First-principles data

| Crystal | System | Method | Remark | Hf 4f7/2 binding energy (referenced to the vacuum level of the adsorbate-free surface, calibrated to one measured line) [eV] |
|---|---|---|---|---|
| clean m-HfO2(-111) | surface Hf atom (bonded to 6 O, and to N of the adsorbate; 0.8 Å below the adsorbate-free surface's top heavy atom) beside the adsorbed product of the step SiH2(NEt2)2 → SiH2(NEt2)* + NEt2*, θ = 0.76 nm⁻² | HSE06 ΔSCF on r2SCAN+rVV10 geometries | its lab check passed, but had no case like this; its calibration, in a metal, may not carry over; the product may have lower forms; less sure for a transition metal in a compound | 21.20 |